HSE06 predicts that Na2SbBr5 (space group C2) has a calculated minimum vertical gap between the valence and conduction bands of 2.06 eV and a calculated Eg^SOC of 1.94 eV.

r2SCAN predicts that Ba1 F4 Zn1 (space group Cmc2_1) has a ρ of 5.21 g/cm³, an energy relative to competing phases of 2 meV atom⁻¹ and an E_coh of 4.58 eV atom⁻¹.